{"formula": "Hf3Rh3Si2Ge", "sg": "P3", "case": "Ga substituting for Si (next to 3 Hf and 6 Rh), 1 in 6", "xc": "PET-OMAD-S (machine-learned potential)", "ΔE_sub [eV]": 0.7}
{"formula": "InGaPAs", "sg": "R3m", "case": "substitutional sulfur on the phosphorus site (S_P), substitution level 1/7", "xc": "DFT-r2SCAN", "remark": "doubtful", "ΔE_sub [eV]": 0.3}
{"formula": "Ti₃Co₂NiSi₃", "sg": "Amm2", "case": "substitutional magnesium on the titanium site (Mg_Ti) (15-fold site), substitution level 1/12", "xc": "PET-OMAD-S (machine-learned potential)", "ΔE_sub [eV]": 1.6}
{"formula": "InGaAl₂N₄", "sg": "P4̄2m", "case": "substitutional zinc on the gallium site (Zn_Ga), +1% biaxial strain in the (001) plane, 1/4 doping", "xc": "DFT-r2SCAN", "ΔE_sub [eV]": 2.5}
{"formula": "KBBF (KBe₂BO₃F₂)", "case": "substitutional silicon on the boron site (Si_B), substitution level 1/4", "xc": "SevenNet-0 (machine-learned potential)", "ΔE_sub [eV]": 1.9}
{"formula": "NbSiC₂", "sg": "P6₃mc", "case": "substitutional scandium on the niobium site (Sc_Nb), substitution level 1/8", "xc": "DFT (LDA)", "ΔE_sub [eV]": -0.7}
{"formula": "MgF₂", "sg": "Imma", "case": "substitutional zinc on the magnesium site (Zn_Mg), substitution level 1/8", "xc": "MACE-MPA-0 (machine-learned potential)", "ΔE_sub [eV]": 3.6}
{"formula": "Si₂CGe", "sg": "P3m1", "case": "substitutional arsenic on the germanium site (As_Ge) (site 2 of 3), substitution level 1/9", "xc": "DFT-PBEsol", "remark": "doubtful", "ΔE_sub [eV]": -0.1}